Calculated properties

amorphous InGaZnO4 (cooled at 270 K/ps), Ga atom (bonded to 4 O; 3.58 Å from the defect) at an O vacancy (charge 0; the missing O was bonded to 1 In, 1 Ga and 1 Zn; nearest metals Ga at 1.6 Å, In at 2.4 Å, Zn at 2.5 Å, Zn at 2.8 Å and In at 3.0 Å) by r²SCAN (remark: such values missed their lab check; a learned potential made the glass; it may ionize in a larger cell) → C_Q(⁷¹Ga) 22.4 MHz, EFG tensor asymmetry 0.21
amorphous Ga$_2$O$_3$, Ga atom (bonded to 5 O at 1.89 to 1.95 Å), sample 1, generated by quenching, no defect introduced by LAK on r2SCAN geometries (remark: such values missed their lab check; a learned potential made the glass) → C_Q(⁷¹Ga) 12.5 MHz
amorphous multicomponent oxide with In, Ga and Zn cations in a mole ratio of 1:3:2, Ga atom (bonded to 4 O at 1.82 to 1.86 Å) (the 2nd highest in coupling of 3 such), sample 7, generated by quenching, no defect introduced by r²SCAN (remark: such values missed their lab check; a learned potential made the glass) → C_Q(⁷¹Ga) -12.7 MHz, EFG tensor asymmetry 0.21
amorphous multicomponent oxide with In, Ga and Zn cations in a mole ratio of 2:3:1, Ga atom (bonded to 5 O at 1.88 to 2.11 Å), sample 1, generated by quenching, no defect introduced by HSE06 on r2SCAN geometries (remark: such values missed their lab check; a learned potential made the glass) → C_Q(⁷¹Ga) -9.5 MHz